1. Pd8Cu2Si (C2/m): r2SCAN average interband dielectric loss factor ε″ over the 800–2500 nm band 45
2. ZrV8W3 (P3m1): r2SCAN average interband dielectric loss factor ε″ over the 800–2500 nm band 47